First-principles data

| Compound | Symmetry | Case | Theory | Theoretical smallest direct gap [eV] |
|---|---|---|---|---|
| CaZn3S3Se | P3m1 | - | HSEsol | 2.747 |
| CdI2-type SiS2 | P-3m1 | - | GW (G0W0 from PBE) | 2.989 |
| Sr2ZrTiO6 | Amm2 | - | PBE+rVV10L | 3.178 |
| HfZr3O8 | Amm2 | +0.75% biaxial strain in the (001) plane | HSE06@PBE | 6.147 |